Computed values

1. RbTiP₂O₇ (P2₁/c): r²SCAN+U mean Bader basin volume (Rb) 26.0 Å³, mean Bader basin volume (Ti) 8.3 Å³, mean Bader basin volume (P) 2.8 Å³, mean Bader basin volume (O) 16.1 Å³
2. PtGeSi (P2₁/c): r²SCAN calculated band gap with spin-orbit coupling 0.00 eV
3. KTlRuO₄ (P1̄): r²SCAN+rVV10 mean Bader basin volume (K) 18.1 Å³, mean Bader basin volume (Tl) 26.6 Å³, mean Bader basin volume (Ru) 11.3 Å³, mean Bader basin volume (O) 14.8 Å³
4. CsHgUBr₆ (P3̄1c): r²SCAN+U net moment 0.0 μB per atom